DFT results

When VCr3Pt12 (P4/mmm) is calculated with r²SCAN, the m(V) is 1.42 Bohr magnetons.
When CeNiAl (P6̄2m) is calculated with r²SCAN, the NN Ni–Al separation is 2.55 Å and the NN Ce–Ni separation is 2.87 Å.